r2SCAN + T-matrix and Boltzmann transport predicts that chromium replacing gallium (Cr$_{\mathrm{Ga}}$) in ZnInGaO$_{4}$ [R3m] (ordered approximant, q = +1 defect with 2 unpaired e⁻, 1E20 defects/cc, free-carrier scattering not included) (remark: this method missed its lab check on dopants that give free carriers; the defect's scattering is probably a little low; leaves out scattering by the defect's spin or reorientation; the real, disordered material conducts heat much less well) has a mean phonon relaxation rate due to defect scattering at 0.5 THz of 0.0044 ns⁻¹.